1. NbCu2(110) surface (space group I4/mmm), 9.6 Å film: PBEsol E_surf 2.1 J/m²